Computed values

## cubic aluminum antimonide, bromine-for-antimony substitution
r2SCAN+rVV10 results
closest bromine–aluminum distance, charge state 0: 2.53 Å
displacement of Br from the lattice site in charge state 0: 1.02 Å